Computed values

crystal	case	method	remark	isotropic ²⁹Si hyperfine coupling a [MHz]	axial ²⁹Si hyperfine coupling b (A∥ = a + 2b) [MHz]
c-Si	complex of a N interstitial defect and an O interstitial defect, charge 0, spin 1/2, about Cs symmetry, nucleus: Si with 4 Si at 2.37 to 2.43 Å, 3.3 Å from the atom with the most spin	r2SCAN on HSE06 geometries	this charge is never the stable one; the isotropic part lacks core polarization	-58.1	3.58